DFT results

We ran r²SCAN+rVV10 on a surface Ti atom (bonded to 8 Si, and to O of the adsorbate; level with the adsorbate-free surface's top heavy atom) beside intact adsorbed iPrOH on bare (001) surface of C54-TiSi2 (surface coverage 0.64 nm⁻²) (remark: the thin slab distorts; the surface is metastable, as it has a lower form) and found that its smallest bonded Ti–Si distance is 2.58 Å, its largest bonded Ti–Si distance is 2.89 Å and its surface–adsorbate Ti–O bond length is 2.12 Å.